DFT results

Calculations on Sn4GeTe5 (R-3m) with PBEsol yield a formation energy per atom of -0.25 eV atom⁻¹. Calculations on InGa5N3PAs2 (Cm) with MS-B86bl (remark: doubtful: it includes the strain energy of another functional's geometry) yield an energy relative to the composition-weighted average of In6N3PAs2 and Ga6N3PAs2 in their P31m forms of 65.43 meV/atom. With PET-OMat-S (machine-learned potential), we obtain for the MoMnAs(110) surface (F-43m) (d_slab = 5.9 Å) an E_surf of 1.84 J m⁻². Calculations on Zr substituting for Hf in ScHfPt4Al2 (P-6m2) (1 in 4) with SOGGA yield a mean density of states in a window of roughly ±0.4 eV centred on EF of 0.489 states/eV per atom.